Calculated properties

formula  space group  functional  result
triclinic CdC₂O₂N₂H₆I₂  P-1  r2SCAN+rVV10  band gap pressure coefficient -17.8 meV/GPa; computed derivative of the band gap with respect to ln V 0.26 eV; computed direct band gap deformation potential ∂Eg,dir/∂ln V -1.57 eV; inverse volume compressibility 14.4 GPa
monoclinic BaSO₃ (barium sulfite)  Pm  r2SCAN meta-GGA  energy separation between the two highest valence bands 0.01 eV
monoclinic Na₂Li₃IrO₆  C2/m  HSE06 hybrid DFT  largest unsigned sphere-projected magnetic moment among iridium sites 0.83 Bohr magnetons; largest unsigned sphere-projected magnetic moment among oxygen sites 0.19 Bohr magnetons
tetragonal CaAu₄Al₂  I4/mmm  r2SCAN meta-GGA  imaginary part of the dielectric constant due to interband transitions at 0.5 eV 74; imaginary part of the dielectric constant due to interband transitions at 0.75 eV 49; imaginary part of the dielectric constant due to interband transitions at 1 eV 40; imaginary part of the dielectric constant due to interband transitions at 1.25 eV 29; imaginary part of the dielectric constant due to interband transitions at 1.5 eV 27; imaginary part of the dielectric constant due to interband transitions at 2 eV 18